| compound | system | functional | remark | result |
|---|---|---|---|---|
| freestanding (101)-oriented tetragonal Hf₀.₅Zr₀.₅O₂ (P42/nmc) thin film with a thickness of 6 cation layers | indexed on a 3.6 × 3.6 × 5.2 Å cell, Hf and Zr in alternate planes, bare, 2 Ga for Hf and 1 O vacancy per 45 Å² cell, dopants in the second cation layer | PBEsol on r²SCAN+rVV10 geometries | the same calculation in r2SCAN+rVV10 missed its lab check; the doped film is only metastable; the doped film is only metastable with the dopants in the middle | Ga segregation energy relative to the film centre, negative when favourable -0.291 eV per Ga |
| vacuum-separated ZrO₂ (101) slab containing 8 cation planes and constructed from the non-centrosymmetric orthorhombic structure (space group Pca2_1) | polarization along c, 2 F⁻ adsorbed on the positive surface and 2 O replaced by F on the negative surface per 37 Å² cell | r²SCAN on r²SCAN+rVV10 geometries | not checked against measurements; includes the effect of the field from its faces' net charge; the bare film is only metastable | reaction energy ΔEr of the bare film with HF, releasing H₂O, per pair of charges placed on the faces (negative if exothermic) -3.122 eV |